crystal	symmetry	theory	remark	mixing enthalpy with respect to Cm InGaP2 and Cm AlGaP2 [meV per atom]
monoclinic AlIn2Ga3P6	Cm	GGA-PBE	doubtful: it includes the strain energy of another functional's geometry	2.793